Crystal & Symmetry & Case & Functional & Remark & d$_{min}$(P–Si), q = +1 [Å] & off-center displacement of P (charge state +1) [Å] & d$_{min}$(P–Si), q = 0 [Å] & off-center displacement of P (charge state 0) [Å] & d$_{min}$(P–Si), q = -2 [Å] & off-center displacement of P (charge state -2) [Å] \\
\hline
β-Si3N4 & P63/m & P on N's site, on the 6h site with 3 Si neighbours at a mean 1.74 Å & hybrid DFT (HSE06) & this charge state isn't settled & 2.11 & 0.22 & 2.09 & 0.77 & 2.12 & 0.78 \\